- tetragonal Pt4Au5 intermetallic (I4/mmm, no. 139): SevenNet-l3i5 (machine-learned potential) Voigt–Reuss–Hill shear modulus 24.89 GPa, VRH-averaged elastic modulus E 71.33 GPa, c11 212.3 GPa, c12 150.7 GPa, c13 170.0 GPa, c33 192.6 GPa
- W2CoNi2Si4 (Imm2): PET-OMat-S (machine-learned potential) Voigt–Reuss–Hill shear modulus 54.48 GPa, VRH-averaged elastic modulus E 148.5 GPa, isotropic Poisson ratio (VRH) 0.363, longitudinal sound velocity vl (polycrystalline) 5.452 km s⁻¹, polycrystalline transverse sound velocity 2.531 km s⁻¹, ΘD (elastic) 350.1 K
- monoclinic GaAl3N3P (Pm, no. 6): SevenNet-l3i5 (machine-learned potential) Voigt–Reuss–Hill shear modulus 64.85 GPa, VRH-averaged elastic modulus E 168.6 GPa, highest zone-center phonon frequency of the computed cell 680.0 1/cm, mixing enthalpy with respect to Pm Al4N3P and Pm Ga4N3P 1.044 meV/atom, isotropic Poisson ratio (VRH) 0.300, HV (empirical estimate) 9.792 GPa
- tetragonal AlB2N2P (I-4m2, no. 119): optB88-vdW Voigt–Reuss–Hill shear modulus 164.3 GPa, VRH-averaged elastic modulus E 390.1 GPa, c11 460.5 GPa, c12 27.23 GPa
- monoclinic Pd8As2P (C2/m, no. 12): PET-MAD-S 1.6 (machine-learned potential) Voigt–Reuss–Hill shear modulus 21.50 GPa, VRH-averaged elastic modulus E 61.45 GPa, isotropic Poisson ratio (VRH) 0.429, longitudinal sound velocity vl (polycrystalline) 4.093 km s⁻¹, polycrystalline transverse sound velocity 1.444 km s⁻¹, ΘD (elastic) 197.7 K
- orthorhombic iridium lead germanide (Ir2PbGe) (Pmc21, no. 26): PET-OMAD-S (machine-learned potential) Voigt–Reuss–Hill shear modulus 47.66 GPa, VRH-averaged elastic modulus E 129.0 GPa, highest zone-center phonon frequency of the computed cell 281.4 1/cm, isotropic Poisson ratio (VRH) 0.353, longitudinal sound velocity vl (polycrystalline) 3.709 km s⁻¹, polycrystalline transverse sound velocity 1.768 km s⁻¹
- Cd5SeTe4 (I-4m2): MACE-MPA-0 (machine-learned potential) Voigt–Reuss–Hill shear modulus 11.95 GPa, VRH-averaged elastic modulus E 32.10 GPa, c11 54.13 GPa, c12 17.91 GPa, c13 29.50 GPa, c33 43.95 GPa
- orthorhombic BaZn2Al5 intermetallic (Immm, no. 71): PET-MAD-S 1.6 (machine-learned potential) Voigt–Reuss–Hill shear modulus 40.20 GPa, VRH-averaged elastic modulus E 99.49 GPa, isotropic Poisson ratio (VRH) 0.237, longitudinal sound velocity vl (polycrystalline) 5.264 km s⁻¹, polycrystalline transverse sound velocity 3.089 km s⁻¹, ΘD (elastic) 376.5 K